Computed values

When ordered In1.5Ga3.5Sn (P2/m) is calculated with DFT (r2SCAN), the 5s orbital population per In atom (occupied states) is 1.2, the DOS-weighted average of E − E_F over occupied In 5s states is -4.72 eV, the 5p orbital population per In atom (occupied states) is 1.6, the DOS-weighted average of E − E_F over occupied In 5p states is -3.88 eV, the 4s orbital population per Ga atom (occupied states) is 1.2 and the DOS-weighted average of E − E_F over occupied Ga 4s states is -5.70 eV. When GaLa3CaSi3 (Pmm2) is calculated with DFT (r2SCAN), the 4p orbital population per Ga atom (occupied states) is 2.6, the DOS-weighted average of E − E_F over occupied Ga 4p states is -1.92 eV, the 3p orbital population per Si atom (occupied states) is 2.9 and the DOS-weighted average of E − E_F over occupied Si 3p states is -2.60 eV. We ran DFT (r2SCAN) on Ge(SeO3)2 (P21/c) and found that its 4s orbital population per Ge atom (occupied states) is 0.6, its VBM-referenced center of mass of the occupied Ge 4s partial DOS is -8.40 eV, its 4p orbital population per Ge atom (occupied states) is 1.0, its VBM-referenced center of mass of the occupied Ge 4p partial DOS is -5.38 eV, its 4p orbital population per Se atom (occupied states) is 2.1 and its VBM-referenced center of mass of the occupied Se 4p partial DOS is -4.51 eV. When RhPt2Se6 (C2/m) is calculated with r²SCAN+rVV10, the 5d orbital population per Pt atom (occupied states) is 8.4, the DOS-weighted average of E − E_F over occupied Pt 5d states is -4.10 eV, the 4d orbital population per Rh atom (occupied states) is 8.0, the DOS-weighted average of E − E_F over occupied Rh 4d states is -2.58 eV, the 4p orbital population per Se atom (occupied states) is 4.2 and the DOS-weighted average of E − E_F over occupied Se 4p states is -3.61 eV. We ran DFT (r2SCAN) on Fe20Zr3B6 (Fm-3m) and found that its 4d orbital population per Zr atom (occupied states) is 3.2, its DOS-weighted average of E − E_F over occupied Zr 4d states is -2.67 eV, its 3d orbital population per Fe atom (occupied states) is 6.7, its DOS-weighted average of E − E_F over occupied Fe 3d states is -2.80 eV, its 2p orbital population per B atom (occupied states) is 3.0 and its DOS-weighted average of E − E_F over occupied B 2p states is -4.17 eV. We ran DFT (r2SCAN) on TiZnSn (Cmmm) and found that its 3d orbital population per Ti atom (occupied states) is 3.2, its DOS-weighted average of E − E_F over occupied Ti 3d states is -1.61 eV, its 3d orbital population per Zn atom (occupied states) is 10, its DOS-weighted average of E − E_F over occupied Zn 3d states is -7.70 eV, its 5s orbital population per Sn atom (occupied states) is 1.5 and its DOS-weighted average of E − E_F over occupied Sn 5s states is -8.18 eV. We ran DFT (r2SCAN) on Sn2GaRh5 (Pbam) and found that its 5s orbital population per Sn atom (occupied states) is 1.2, its DOS-weighted average of E − E_F over occupied Sn 5s states is -8.65 eV, its 5p orbital population per Sn atom (occupied states) is 2.4 and its DOS-weighted average of E − E_F over occupied Sn 5p states is -4.43 eV. We ran DFT (r2SCAN) on Au8Cu4La (I4/mmm) and found that its 5d orbital population per Au atom (occupied states) is 9.7 and its DOS-weighted average of E − E_F over occupied Au 5d states is -4.65 eV. When Ta2Li2O3F6 (P3_121) is calculated with DFT (r2SCAN), the 5d orbital population per Ta atom (occupied states) is 2.2, the VBM-referenced center of mass of the occupied Ta 5d partial DOS is -3.68 eV, the 2p orbital population per O atom (occupied states) is 4.8, the VBM-referenced center of mass of the occupied O 2p partial DOS is -1.96 eV, the 2p orbital population per F atom (occupied states) is 5.6 and the VBM-referenced center of mass of the occupied F 2p partial DOS is -2.78 eV. We ran DFT (r2SCAN) on Pt5NiFe6 (Immm) and found that its 3d orbital population per Fe atom (occupied states) is 6.5, its DOS-weighted average of E − E_F over occupied Fe 3d states is -3.23 eV, its 3d orbital population per Ni atom (occupied states) is 8.8, its DOS-weighted average of E − E_F over occupied Ni 3d states is -2.09 eV, its 5d orbital population per Pt atom (occupied states) is 9.0 and its DOS-weighted average of E − E_F over occupied Pt 5d states is -3.84 eV. When Si2BP (I-42d) is calculated with DFT (r2SCAN), the 3p orbital population per Si atom (occupied states) is 2.4, the VBM-referenced center of mass of the occupied Si 3p partial DOS is -4.78 eV, the 2p orbital population per B atom (occupied states) is 3.0, the VBM-referenced center of mass of the occupied B 2p partial DOS is -3.49 eV, the 3p orbital population per P atom (occupied states) is 3.7 and the VBM-referenced center of mass of the occupied P 3p partial DOS is -4.41 eV. When Ga2CrTi8 (Immm) is calculated with DFT (r2SCAN), the 3d orbital population per Ti atom (occupied states) is 2.9, the DOS-weighted average of E − E_F over occupied Ti 3d states is -1.36 eV, the 3d orbital population per Cr atom (occupied states) is 5.3, the DOS-weighted average of E − E_F over occupied Cr 3d states is -1.75 eV, the 4s orbital population per Ga atom (occupied states) is 1.2 and the DOS-weighted average of E − E_F over occupied Ga 4s states is -6.86 eV. We ran r²SCAN+rVV10 on AuFr2SbCl6 (Fm-3m) and found that its 5d orbital population per Au atom (occupied states) is 9.7, its VBM-referenced center of mass of the occupied Au 5d partial DOS is -2.95 eV, its 5s orbital population per Sb atom (occupied states) is 1.9, its VBM-referenced center of mass of the occupied Sb 5s partial DOS is -8.62 eV, its 5p orbital population per Sb atom (occupied states) is 2.0 and its 3p orbital population per Cl atom (occupied states) is 5.5. We ran DFT (r2SCAN) on Ca2ScRhO6 (P21/c) and found that its 3d orbital population per Sc atom (occupied states) is 1.3, its DOS-weighted average of E − E_F over occupied Sc 3d states is -3.39 eV, its 4d orbital population per Rh atom (occupied states) is 6.7, its DOS-weighted average of E − E_F over occupied Rh 4d states is -4.41 eV, its 2p orbital population per O atom (occupied states) is 5.0 and its DOS-weighted average of E − E_F over occupied O 2p states is -2.93 eV. We ran DFT (r2SCAN) on ordered RhGa0.5Al0.5 (Pmma) and found that its 3p orbital population per Al atom (occupied states) is 2.0 and its DOS-weighted average of E − E_F over occupied Al 3p states is -4.96 eV. We ran r²SCAN+rVV10 on C7H4Cl5FOTi (P2_1/c) and found that its 2p orbital population per O atom (occupied states) is 4.6, its VBM-referenced center of mass of the occupied O 2p partial DOS is -4.65 eV, its 3p orbital population per Cl atom (occupied states) is 5.3, its VBM-referenced center of mass of the occupied Cl 3p partial DOS is -2.04 eV, its 2p orbital population per F atom (occupied states) is 5.3 and its VBM-referenced center of mass of the occupied F 2p partial DOS is -5.34 eV.